First-principles data

| Formula | Case | Method | Defect formation energy [eV] |
|---|---|---|---|
| Hf4S7Se | neutral S vacancy (site 2 of 7) in a sheet, 36-atom cell, from the pure elements | SevenNet-l3i5+D3(BJ) (machine-learned potential) | 2.69 |